First-principles data

the reaction 5 Ti(N(CH3)2)4(g) + 6 SiH3Cl(g) → Ti5Si3(s) + 3 SiH2Cl2(g) + 20 CH3NCH2(g) + 16 H2(g) by ωB97M(2) with measured sublimation enthalpies and rev-vdW-DF2's formation energy of the solid (remark: the same calculation in ωB97M-V missed its lab check) -> ΔH_rxn(298 K) 21.91 eV
α-Ga2O3 (R-3c) with Sn on 3.12% of the Ga sites (1.3×10²¹ cm⁻³), periodic array of neutral dopants, at the undoped r2SCAN lattice, no spin-orbit coupling by r²SCAN (remark: not checked against measurements) -> dopant-induced VB edge shift (host-core reference) -0.054 eV, spectral weight PKm(k) of the valence band edge state 98 %, projection of the VBM state onto Sn 0.1 %, change in CBM energy due to doping, with the host atom cores as reference -0.122 eV, spectral weight retained by the conduction band edge 99 %, Sn character of the CBM 3.9 %
alpha-quartz germanium dioxide, Pt interstitial by r²SCAN -> shortest Pt–O bond length, q = +3 1.98 Å, shortest Pt–O bond length, q = +2 2.03 Å, shortest Pt–O bond length, q = +1 2.04 Å, shortest Pt–O bond length, q = 0 2.03 Å
amorphous indium gallium zinc oxide with an atomic ratio of In:Ga:Zn = 3:1:2, In atom (neighbours O at 2.13, 2.14 and 2.32 Å; H at 2.38 Å; nearest metal Zn at 2.97 Å; 2.38 Å from the defect) with the most spin in its sphere at an O vacancy holding one H (charge 0; as H on metal; the missing O was bonded to 2 In and 1 Ga; nearest metals Ga at 1.8 Å, In at 2.4 Å, In at 2.5 Å, Ga at 3.1 Å and Zn at 3.2 Å) by r²SCAN (remark: not checked against measurements; a learned potential made the glass; it may ionize in a larger cell; this method's Ga and In couplings were 30 to 70% too small in two measured radicals; the isotropic part lacks core polarization; this form is never the stable one in HSE06) -> ¹¹⁵In isotropic hyperfine coupling constant 6821 MHz, ¹¹⁵In A-tensor principal value (smallest by absolute value) 6750 MHz, ¹¹⁵In HFCC (intermediate-magnitude principal component) 6754 MHz, ¹¹⁵In A-tensor principal value (largest by absolute value) 6959 MHz
copper (Cu) in #225, substitutional Al-W pair (both on Cu sites), supercell, N_sites = 108 by r²SCAN (remark: not checked against measurements; may not be converged with the k-mesh; only an order of magnitude, with no vibrational entropy) -> base-10 logarithm of the mass-action constant for pair formation at 100 °C (dilute solution, concentrations per host atom) 2.2, base-10 logarithm of the mass-action constant for pair formation at 400 °C (dilute solution, concentrations per host atom) 1.9
monoclinic zirconia, substitutional La on the Zr site neighboring substitutional F on the O site, charge +1, spin 1/2, on the O site with 3 Zr at a mean 2.09 Å, about C1 symmetry, nucleus: Zr with 7 O at 2.03 to 2.47 Å, 2.06 Å from the atom with the most spin by DD-PBE0 on HSE06 geometries (remark: a lower, rearranged state exists; the isotropic part is numerically unsure by about 3 MHz; the isotropic part lacks core polarization) -> ⁹¹Zr isotropic hyperfine coupling constant 14.0 MHz
3C-silicon carbide, substitutional Co on the Si site, overall spin moment 4 μB when the defect charge is -1, 3 μB when it is -2 by HISS (remark: the spin is unsure) -> ΔQ in the one-dimensional configuration coordinate diagram (-1/-2) 0.50 amu^½ Å, ΔR_max between charge states -1 and -2 0.04 Å
non-crystalline Al₂O₃ layer over a non-crystalline SiO₂ underlayer, O atom (bonded to 2 Si at 1.61 to 1.62 Å with an angle of 124°; 5.2 Å from the defect's centre; 2.7 Å into the amorphous SiO2 from the interface) at an O vacancy (charge 0; 0.5 Å into the amorphous Al2O3 from the interface) in a stack by HSE06 ΔSCF (remark: atoms' shifts narrowly missed their lab check; one small model of the interface; includes this model's interface dipole) -> ΔBE(O 1s) vs. the interior mean of defect-free amorphous Al₂O₃ 0.53 eV
aqueous-phase scission of the tantalum–oxygen bond in TaO(OH)₂-OTaO(OH)₂ (a molecular model for Ta₂O₅) by the HF₂⁻ ion, pathway with the entering group first bound to the metal, at 1 M etchant with 4 more explicit waters by ωB97M-V/SMD//B3LYP-D4 (remark: this method missed its lab check; no saddle was found, so a constrained structure stands in for it; includes the metal's uptake of water; the metal may hold too few waters; forms with a further bridge, which can be much lower, were left out) -> ZPE-uncorrected electronic energy of TS2 relative to separated reactants, Ta-F forming plus H transfer -170.2 kJ mol⁻¹
aqueous-phase scission of the silicon–oxygen bond in Si(OSiH₃)(OH)₂-OSiH₃ (a molecular model for SiO₂) by the HF₂⁻ ion, 1 extra explicit H2O, 1 M etchant, associative mechanism by DLPNO-CCSD(T)/CBS//B3LYP-D4 plus ωB97M-V/SMD solvation (remark: this method missed its lab check; with so few waters the separated reactants lie too high, so the etchant seems too reactive) -> Gibbs energy change ΔG for forming the prereaction complex from the separated reactants at 25 °C 12.4 kJ mol⁻¹, Gibbs energy of activation Δ‡G for TS1 measured from the isolated reactants (formation of the Si-F bond, 25 °C) 41.8 kJ mol⁻¹, ΔG(separated reactants → intermediate adduct) at 25 °C 29.5 kJ mol⁻¹, ΔG(separated reactants → TS2) for Si–O bond cleavage with transfer of hydrogen at 25 °C 40.6 kJ mol⁻¹, Gibbs free energy of the product complex relative to the separated reactants at 25 °C 13.8 kJ mol⁻¹
Ta6 cluster adsorbed on monolayer MoTe₂, most stable configuration found, no reaction with the surface by r2SCAN+rVV10 (remark: this method missed its lab check; rests on an intact structure that is metastable against reacting with the surface; the program warned about an electronic state) -> Eb = [n E_adatom/slab − E_cluster/slab − (n − 1) E_slab]/n 3.03 eV, E_(N−1) + E1 − EN (adsorbed clusters and isolated adatom) 4.15 eV, fragmentation energy into adsorbed clusters of 3 and 3 atoms 5.95 eV
amorphous In-Ga oxide (In:Ga = 1:2), In atom (neighbours O at 2.02, 2.07, 2.10, 2.20 and 2.30 Å; nearest metal Ga at 3.01 Å; 2.72 Å from the defect) at an O vacancy (charge +2; the missing O was bonded to 3 In and 1 Ga; nearest metals Ga at 2.3 Å, In at 2.3 Å, In at 2.4 Å, In at 2.7 Å and Ga at 2.9 Å) by HSE06 ΔSCF on r2SCAN geometries (remark: not checked against measurements; a learned potential made the glass; without the cell's charged background, about 0.2 eV higher per unit of positive charge) -> EB(In 3d) − ⟨EB(In 3d, defect-free film)⟩ 0.06 eV
InP in F-43m, C on In's site at the In core of the 30° Shockley partial, Burgers vector 1/6⟨112⟩, line along ⟨110⟩, glide plane (111), core structure: glide set, with its core atoms paired along the line, one defect per 16.7 Å of line by r²SCAN (remark: this method missed its lab check in Si) -> defect–dislocation binding energy for q = 0, positive for attraction 1.50 eV
an extra Hf atom in amorphous Ni50Zr50, relaxed from the largest voids, mean over sites by r²SCAN (remark: not checked against measurements; a learned potential made the glass; other atoms move most in some hops) -> dissolution energy at the saddle point of the lowest-barrier hop, relative to bulk Hf 1.49 eV
gas-phase protolysis TiHCpCl2 + H2 → TiH2CpCl + HCl by ωB97X-D3(BJ) -> Δ‡S at 298 K and 1 bar (singlet PES, referenced to separated reactants) -103.2 J/(mol K), ZPE correction to the singlet barrier height measured from the isolated reactants 7.0 kJ mol⁻¹
amorphous indium gallium zinc oxide with an atomic ratio of In:Ga:Zn = 2:1:1, In atom (neighbours O at 2.11, 2.18, 2.21, 2.22, 2.28 and 2.39 Å; nearest metal Zn at 3.06 Å; 5.0 Å from the defect) at an O vacancy (charge +1; the missing O was bonded to 2 In, 1 Ga and 1 Zn; nearest metals Ga at 2.2 Å, Zn at 2.2 Å, In at 2.4 Å, In at 2.7 Å and In at 3.2 Å) by LAK on r2SCAN geometries (remark: a learned potential made the glass; this form is never the stable one in HSE06) -> site-projected s spin magnetisation (PAW sphere) 0.002 electrons, p-orbital spin population in the atom's PAW sphere 0.001 electrons, atomic d spin population ρd within the PAW radius 0.001 electrons